Computed values

r2SCAN predicts that Si replacing Y (Si_{Y}) in cubic yttrium(III) oxide (charge -1, on the Y site with 6 O at 2.25 to 2.33 Å, atom: Y with 6 O at 2.25 to 2.47 Å and 1 Si at 2.90 Å, 2.9 Å from the defect) has an Y Bader charge q (ground state) of 2.14 e and an Y Bader charge variation ΔQ with respect to the perfect lattice of -0.07 e.